Calculated properties

hexagonal Mn₂SSe [P-6m2], external pressure of 20 GPa | PET-OMat-S (machine-learned potential) | average volume per atom: 12.4 Å³ per atom